DFT results

K3MnCo2F9 (P63/mmc) was studied in PBE+U, where its net spin moment equals 0.7 μ_B/atom.
Within DFT (PBE), Ti4HfCN4 (R3m) is found to have an a of 3.072 Å, a c lattice constant of 37.35 Å, a density of 7.146 g/cm³, a mean distance to the closest neighbouring atom of 2.151 Å, a shortest center-to-vertex distance in the Hf coordination polyhedron of 2.232 Å and a longest center-to-vertex distance in the Hf coordination polyhedron of 2.253 Å.
MgZn3O4 (Amm2) was studied in DFT (PBEsol), where its conduction-band effective mass equals 0.22 mₑ.
Within rigid-ion Morse (force field), SrSc2TiO6 (R3) is found to have a cell volume per atom of 13 Å³ per atom.